orthorhombic Cr2OSBr2 (Pmmn, no. 59) (at 0.5 gigapascals) was studied in r2SCAN+rVV10, where its net magnetization equals 1.00 Bohr magnetons per atom. Within rigid-ion Morse (force field), orthorhombic SnSi3O8 (Immm, no. 71) ([100] axis strained uniaxially by -0.75%) is found to have a volume per atom of 9.2 A^3/atom.